* MgFe4Sn6 in I-42m, (100) surface, 9.8 Å film: HISS net moment 0.98 μB per atom
* Fe$_{2}$Pd$_{3}$Ni in C2/m: DFT (PBEsol) net moment 1.28 μB per atom
* Co$_{3}$Ni$_{5}$ in Cmmm: DFT (PBEsol) net moment 1.02 μB per atom
* CoPt$_{2}$Cu$_{4}$ in Immm: r²SCAN+rVV10 net moment 0.30 μB per atom
* C14 HfFe$_{2}$: DFT (r2SCAN) net moment 1.23 μB per atom [experiment: HfFe2 (MgCu2 type, Fd-3m): saturation moment per atom 0.973 μB]
* Sm$_{2}$S$_{3}$ in Pnma: DFT (PBEsol) net moment 2.00 μB per atom
* GdCuOSe in P4/nmm: hybrid DFT (HSE06) net moment 1.75 μB per atom
* Eu$_{2}$O$_{2}$S in P$\bar{3}$m1, (10$\bar{1}$1) face, 5.9 Å thick: DFT (PBEsol) net moment 2.40 μB per atom
* MgMoF$_{6}$ in C2/m, sheet, 1 ML: HSE03 net moment 0.25 μB per atom
* Fe4Ni5 in I4/mmm, (100) surface, 15.0 Å film: HISS net moment 1.86 μB per atom
* LaCrCl$_{6}$ in Fm$\bar{3}$m: DFT (r2SCAN) net moment 0.38 μB per atom
* ordered Mn$_{3}$Si$_{0.5}$Ge$_{0.5}$C in I$\bar{4}$2m: DFT (PBEsol) (remark: doubtful) net moment 0.17 μB per atom
* Mg$_{4}$Ce$_{2}$PtCu in Pm: mBEEF net moment 0.31 μB per atom
* LaCr$_{2}$P$_{2}$ in I4/mmm, (101) face, 10.7 Å thick: DFT (PBEsol) (remark: doubtful) net moment 0.33 μB per atom
* FePdNi in P$\bar{6}$m2: DFT (LDA) net moment 1.27 μB per atom
* Tl$_{2}$ReCl$_{2}$Br$_{4}$ in C2/m, (110) face, 5.7 Å thick: DFT (PBEsol) (remark: not the ground state) net moment 0.33 μB per atom
* MnFe2Ni in R-3m, (11-20) surface, 4.9 Å film: DFT (r2SCAN) net moment 2.67 μB per atom
* Ni$_{8}$Al in I4/mmm, (001) face, 7.0 Å thick: DFT (r2SCAN) net moment 0.48 μB per atom
* YFe$_{4}$Ge$_{2}$, (100) film, thickness ≈ 7 Å, Pb substituted for the outermost Ge: AM05 net moment 0.75 μB per atom
* V$_{3}$Co$_{7}$ in C2/m, (100) face, 12.4 Å thick: r²SCAN+rVV10 (remark: doubtful) net moment 0.33 μB per atom
* Mg2PbMnO6 in R3: HLE16 net moment 0.30 μB per atom
* CeHg3 in P63/mmc: DFT (LDA) net moment 0.19 μB per atom
* NiCu$_{3}$ in P$\bar{6}$m2: PBEsol+SOC net moment 0.00 μB per atom
* CrIr$_{3}$ in Pm$\bar{3}$m, (111) face, 4.4 Å thick: DFT (r2SCAN) net moment 0.53 μB per atom